| Formula | Space group | System | Method | Remark | Result |
|---|---|---|---|---|---|
| GaN | P6₃mc, hexagonal | wurtzite-type, constant isotropic external pressure p = 8 GPa | RPBE | - | a-axis lattice constant 3.197 Å; unit-cell parameter c 5.207 Å |
| amorphous indium-gallium oxide (1:5 In:Ga) | - | O atom (bonded to 3 Ga; 2.53 Å from the defect) at an O vacancy holding two H (charge 0; as two H on metals; the missing O was bonded to 3 Ga; nearest metals Ga at 2.0 Å, Ga at 2.0 Å, Ga at 2.5 Å, Ga at 3.2 Å and Ga at 3.6 Å) | LAK on r2SCAN geometries | such values missed their lab check; a learned potential made the glass | ¹⁷O C_Q 4.98 MHz |
| a-InGaZnO₄ (low density, 5.24 g/cc) | - | H atom (neighbours Zn at 1.73 Å (which has 3 O), Zn at 1.78 Å (3 O); nearest O at 2.88 and 2.93 Å) at interstitial H (charge -1; as H on metal; nearest metals Zn at 1.7 Å, Zn at 1.8 Å, Zn at 3.5 Å, Ga at 3.6 Å and In at 3.7 Å) | LAK on r2SCAN geometries | such values missed their lab check, which had only other elements; a learned potential made the glass; usually not the lowest form at this charge; includes a lasting rearrangement of the glass | ²H quadrupole coupling C_Q (eQV_zz/h) 0.064 MHz; ηQ 0.08 |
| the I2 stacking fault on (0001) in a random hcp Ru0.667Mo0.333 alloy | - | without segregation | DFT (r2SCAN) | rough | fault-normal expansion 0.04 Å |
| clean Pt(111) compared with amorphous SiO₂ with an OH density of 4.1 nm⁻² | - | initial uptake of bis(cyclopentadienyl)ruthenium with no inhibitor, P_prec = 10 Pa | transition-state theory on rev-vdW-DF2//r2SCAN+rVV10 (no better than guessing on published processes) | this method missed its lab check on sticking probabilities; first steps on ideal surfaces, not a film's selectivity; one patch of a glass that a learned potential made; the slab has a lower form; this approach missed its lab check on selectivity; uptake on Pt(111) may be too high | log10(R_Pt(111)/R_SiO₂) for uptake at 150 °C 18.1; log10(R_Pt(111)/R_SiO₂) for uptake at 250 °C 14.6; log10(R_Pt(111)/R_SiO₂) for uptake at 350 °C 12.2 |
| an adatom of Al on free-standing monolayer GaSe | - | - | dielectric-dependent range-separated hybrid r2SCAN | such values missed their lab check | charge-state transition level (+1/−1) referenced to the VBM 2.62 eV; charge-state transition level (+1/−1) under the CBM 1.12 eV; vacuum-referenced (+1/-1) charge transition level -4.17 eV |
| gas-phase reaction InMe2Ph → InMe2 + Ph | - | - | a collision-limit estimate on CCSD(T)//PBE0-D3(BJ) | not checked against measurements | upper limit of log10 k∞ (k∞ in s⁻¹) at 200 °C -15.5; upper limit of log10 k∞ (k∞ in s⁻¹) at 300 °C -9.4; upper limit of log10 k∞ (k∞ in s⁻¹) at 400 °C -5.1 |
| AlN(0001) fully covered by NH₂ and NH₃ in a 3:1 ratio, one per top Al site | - | reaction N-H* + Mo(NtBu)2(NMe2)2 → N-Mo(NtBu)2(NMe2)* + HNMe2 (Mo(NtBu)2(NMe2)2 = bis(tert-butylimido)bis(dimethylamido)molybdenum), 1.00 nm² supercell, gas pressure 10 Pa | transition-state theory on r2SCAN+rVV10 | this method missed its lab check on sticking probabilities; a lower path may exist; crowded by its periodic images; the polar slab has an unscreened field | log10(r_net / s⁻¹) per site at 150 °C, competing reactions neglected -9.7; log10(r_net / s⁻¹) per site at 250 °C, competing reactions neglected -8.9; log10(r_net / s⁻¹) per site at 350 °C, competing reactions neglected -8.4; log10(r_net / s⁻¹) per site at 450 °C, competing reactions neglected -8.0 |
| clean TiN(100) | - | MoO2Cl2 adsorbed on a full inhibitor layer of acetic acid (bound by AcOH → C2H3O2* + ½ H2; 5.6 per nm²), slab cell with a surface area of 1.78 nm² | optB88-vdW//r2SCAN+rVV10 | not checked against measurements; the adsorbed precursor is ionized, so this holds only at about one per cell | adsorption energy for molecular (undissociated) adsorption, negative if favourable -0.79 eV |
| Ir atom inserted into amorphous Ti₃₇Al₂₇C₃₆ | - | largest interstitial voids as initial sites, relaxed, arithmetic mean over sites | DFT (r2SCAN) | this method missed its lab check; a learned potential made the glass; single hops understate the barrier to diffusion | minimum migration energy for one hop 0.86 eV; E_sol at the saddle point of the easiest hop, referenced to bulk Ir -0.70 eV |
| CHCHCHCC* fragmentation step giving CHCHCC* + CH* on an Cu(111) slab | - | - | rev-vdW-DF2 | not checked against measurements | ΔE_rxn (species adsorbed separately) 1.36 eV |
| HfIrGe | Pnma | r2SCAN structure, axes b < a < c | HSE06 + Boltzmann transport with a constant relaxation time | the same calculation in r2SCAN missed its lab check on Hall coefficients for a constant mean free path; the mean Hall coefficient's sign depends on the scattering that is assumed | ordinary RH at 295 K (H ∥ a, low-field limit, negative if electron-like) 0.335 ×10⁻¹⁰ m³/C; ordinary Hall coefficient R0 at 295 K in a weak field parallel to b (negative for electron-like carriers) 0.678 ×10⁻¹⁰ m³/C; low-field ordinary Hall coeff. (295 K, B ∥ c, n-type negative) -0.082 ×10⁻¹⁰ m³/C; ordinary RH at 295 K (low-field limit, directional average, negative if electron-like) 0.310 ×10⁻¹⁰ m³/C |
| 2H-MoS2 | P63/mmc | Co on Mo's site | hybrid DFT (HSE06) | this method missed its lab check | most positive stable charge 0.00 e; lowest value of q among the stable charge states -2 e |
| two-atom system of uncharged In and Ir in free space | - | lowest electronic state found, relative to the separated-atom limit | scalar-relativistic ωB97M-V | not checked against measurements | potential energy of interaction with the atoms 0.4 Å apart 8292.5 eV; potential energy of interaction with the atoms 0.45 Å apart 5752.1 eV; potential energy of interaction with the atoms 0.5 Å apart 4118.0 eV; potential energy of interaction with the atoms 0.6 Å apart 2262.0 eV; potential energy of interaction with the atoms 0.7 Å apart 1296.5 eV; potential energy of interaction with the atoms 0.8 Å apart 760.7 eV |
| bare monoclinic HfO2(001) | - | - | r2SCAN+rVV10 | the surface is metastable, as it has a lower form; a thin slab's edges, which may be those of its other face | absolute VBM position (vacuum level = 0) -7.39 eV; EC relative to E_vac -3.16 eV |
| gas-phase dissociative ionization e⁻ + GeMe2(NMe2) → GeMe(NMe2) + CH3⁺ + 2 e⁻ | - | - | B2GP-PLYP-D3(BJ)//ωB97X-D3(BJ) | not checked against measurements | thermochemical threshold Eth(0 K) 11.20 eV |
| WO₂(C₂H₄)Cl* fragmentation step giving WO₂Cl* + C₂H₄* on an W(110) slab | - | - | rev-vdW-DF2 | - | tungsten-carbon distance in the activated complex (bond being broken) 3.31 Å; magnitude of the imaginary vibrational wavenumber at the saddle point, slab kept rigid 29 cm-1; net Bader charge of the adsorbate at the transition state -2.48 e; ZPVE correction to the forward barrier height 0.00 eV |
| an isolated pair of neutral Be and Hf atoms | - | lowest electronic state found, relative to the separate atoms | scalar-relativistic CCSD(T) | not checked against measurements | potential energy of interaction with the atoms 0.15 Å apart 8585.3 eV; potential energy of interaction with the atoms 0.2 Å apart 4735.5 eV; potential energy of interaction with the atoms 0.25 Å apart 2863.6 eV; potential energy of interaction with the atoms 0.3 Å apart 1861.6 eV; potential energy of interaction with the atoms 0.35 Å apart 1267.4 eV; potential energy of interaction with the atoms 0.4 Å apart 886.0 eV |
| gas-phase reaction BHI2 → BI + HI | - | - | PBE0-D3(BJ) | - | imaginary-mode wavenumber at the first-order saddle point, sign dropped 108 cm-1; boron-hydrogen distance in the activated complex (bond being broken) 2.98 Å; boron-iodine distance in the activated complex (bond being broken) 3.491 Å; length of the forming I-H bond in the transition state 1.611 Å |
| gaseous NiH⁻ | - | anion of: nickel monohydride | ωB97M-V//ωB97X-D3(BJ) | a ground state's spin is unsure | multiplicity of the electronic ground state 3 |
| gaseous SiMe2(OMe)⁻ | - | singlet, anion of: methoxodimethylsilicon | ωB97X-D3(BJ) | - | zero-point energy 3.094 eV |
| amorphous In-Ga-Zn oxide (In:Ga:Zn = 4:2:3) | - | Zn atom (bonded to 4 O; 2.63 Å from the defect) at interstitial H (charge -1; as a hydroxyl; nearest metals Zn at 2.4 Å, Zn at 2.4 Å, Ga at 2.5 Å, Zn at 2.6 Å and Ga at 2.8 Å) | HSE06 on r2SCAN geometries | such values missed their lab check; a learned potential made the glass; it may ionize in a larger cell; metals trap two of the electrons, and in HSE06 such forms are almost never as stable as charge +1 | nuclear quadrupole coupling constant C_Q of ⁶⁷Zn -26.9 MHz |
| elementary step Al(Me-amd)I2* → AlI₂* + Me-amd* on the Al/Co-terminated CoAl (110) facet | - | Me-amd: N,N'-dimethylacetamidinate | harmonic transition-state theory on r2SCAN+rVV10//rev-vdW-DF2 | the same calculation in rev-vdW-DF2 missed its lab check on barriers; a bond is so stretched that an adsorbate may be little more than its pieces; the energy of spin polarization is rev-vdW-DF2's; close to its periodic image, so may depend on the cell's size; only an estimate, as no saddle converged; the slab's lower magnetic state isn't used; further bonds break past the saddle | common logarithm of the rate constant of the back reaction in s⁻¹ per site, at 300 °C and unit coverages -7.5 |
| amorphous Al2SiO5 | - | reaction Si-O + NH3 → Si-NH2 + H-O of one molecule with one Si-O bond, at one 1.66 Å bond picked as typical, with the attacked Si bonded to 4 O, and the leaving O to 1 Si and 2 Al at angles of 106° and 116° to the bond | rev-vdW-DF2 on r2SCAN+rVV10 geometries | barely checked against measurements; a learned potential made the glass; other bonds change too; probably about 0.2 eV too low, to judge by coupled cluster on molecules; the search is unsure in glasses with a metal; the attacked bond doesn't fully break | relative TS energy ΔETS (w.r.t. the gas-phase reactant and guest-free glass) 2.11 eV |